First-principles data

β-Ga2O3, pair made of a vacancy on the O sublattice and Zn incorporated on the Ga sublattice, charge 0, spin 1/2, on the O site with 3 Ga at a mean 1.91 Å and the Ga site with 6 O at a mean 2.00 Å, about C1 symmetry, nucleus: Ga with 3 O at 1.84 to 1.88 Å, with the most spin by DFT-HSE06 (remark: this charge is never the stable one) => quadrupole coupling eQVzz/h of ⁶⁹Ga 18.1 MHz, field-gradient asymmetry η 0.60, net spin on the atom (in its Voronoi cell) 0.473 electrons, net s spin on the atom (in its PAW sphere) 0.128 electrons, net p spin on the atom (in its PAW sphere) 0.122 electrons, net d spin on the atom (in its PAW sphere) 0.006 electrons
wurtzite GaN [P63mc], Fe on Ga's site next to interstitial Li, charge 0, spin 2, about Cs symmetry, nucleus: Ga with 4 N at 1.92 to 2.00 Å and 1 Li at 2.36 Å, 3.39 Å from the atom with the most spin, mean of 2 alike by r²SCAN on HSE06 geometries => quadrupole coupling eQVzz/h of ⁶⁹Ga 17.3 MHz, net spin on the atom (in its Voronoi cell) 0.005 electrons